First-principles data

[AM05] cubic AgIn (Pm-3m): density of states within about 0.2 eV of the Fermi level = 0.396 states/eV per atom, mean Fermi velocity = 12.08 10⁵ m/s